First-principles data

formula	system	method	remark	Cl 2p3/2 XPS chemical shift referenced to the Cl atom bonded to Si in the free Si2Cl6 molecule [eV]	initial-state term of ΔEB(Cl 2p3/2) relative to Cl attached to Si in Si2Cl6 gas [eV]	final-state effect on the Cl 2p3/2 core-electron binding energy shift from Cl bonded to Si in gaseous Si2Cl6 [eV]
amorphous HfO2 with 6.7 OH per nm²	Cl atom (bonded to Si; accepting an H bond from O; one of 2 alike) of intact adsorbed Si2Cl6, coverage 0.84 per nm²	r2SCAN ΔSCF on r2SCAN+rVV10 geometries	not checked against measurements; one small patch, and a learned potential made the glass; at best metastable, as a reacted form is lower	-3.79	-2.47	-1.32